DFT results

crystal; system; method; remark; result
gas-phase protolysis SiH(N(CH3)2)3 + CH3OH → SiH(N(CH3)2)2(OCH3) + HN(CH3)2; -; transition-state theory with Eckart tunneling on ωB97M-V//ωB97X-D3(BJ); this method missed its lab check on rates; "log10 k at 100 °C (high-pressure limit, k in cm³ molecule⁻¹ s⁻¹) -23.8; log10 k at 200 °C (high-pressure limit, k in cm³ molecule⁻¹ s⁻¹) -22.0; log10 k at 300 °C (high-pressure limit, k in cm³ molecule⁻¹ s⁻¹) -20.8; log10 k at 400 °C (high-pressure limit, k in cm³ molecule⁻¹ s⁻¹) -19.9"
near-interface V_P, fully strained (pseudomorphic) In0.5Ga0.5As on InP(001); 8.2 Å deep in InP, measured from interface 1, 4-fold coordinated by In; HISS; "one site in one model; one charge is only metastable; the same calculation in HSE06 missed its lab check"; thermodynamic charge transition level ε(+1/0) referenced to the In0.5Ga0.5As valence band maximum 0.90 eV